DFT results

| crystal | space group | method | remark | result |
|---|---|---|---|---|
| Ti3Ir2CoAl3 | P-62m | SevenNet-l3i5 (machine-learned potential) | - | C44 52.24 GPa; VRH Poisson's ratio 0.382; polycrystalline longitudinal sound velocity 5.652 km s⁻¹; shear sound speed (polycrystalline) 2.471 km s⁻¹; elastic Debye temperature θ_D 340.3 K |
| W3N | P6_322 | GGA-PBEsol | without LO-TO splitting | highest phonon wavenumber at q = 0 (without LO–TO splitting) 638 1/cm |